First-principles data

According to r2SCAN meta-GGA, vacancy-mediated Ta diffusion in Al₃Ru₂ (I4/mmm, tetragonal) (from substitutional Ta on the Ru sublattice plus an Ru vacancy, the most stable pair having Ta on an Al site) (remark: not checked against measurements; an upper bound; activation energies built on it missed their lab check) has an activation energy for migration within the (001) plane of 3.44 eV, an upper limit on the migration energy for diffusion in all three dimensions of 9.21 eV and a highest saddle-point energy for solute jumps, relative to the most stable solute–vacancy pair of 2.22 eV.
According to PBEsol on r2SCAN geometries, Fe migration by the vacancy mechanism in Ta2AlC (P63/mmc) (on Al's site, paired with a vacancy of Al) (remark: not checked against measurements; activation energies built on it missed their lab check) has an activation energy for migration within the (001) plane of 0.82 eV and a highest saddle-point energy for solute jumps, relative to the most stable solute–vacancy pair of 0.82 eV.
According to optB86b-vdW on r2SCAN geometries, vacancy-mediated Sn diffusion in TiSi (Pnma, orthorhombic) (Si-site substitution plus Si vacancy, b < c < a cell convention) (remark: not checked against measurements; activation energies built on it missed their lab check) has an Em along [100] of 3.40 eV, an upper limit on the migration energy for diffusion in all three dimensions of 3.60 eV and a highest saddle-point energy for solute jumps, relative to the most stable solute–vacancy pair of 2.73 eV.
According to r2SCAN meta-GGA, diffusion of the pair of substitutional W and a vacancy on Al sites along the Σ5 (310)[001] symmetric tilt grain boundary in CsCl-type RhAl (remark: not checked against measurements; not relaxed in its magnetic state) has an activation energy for migration along [001] of 1.83 eV, a lowest-direction migration energy relative to bulk of -1.91 eV and a migration barrier in the easiest direction minus the bulk's, plus the segregation energy of -3.21 eV.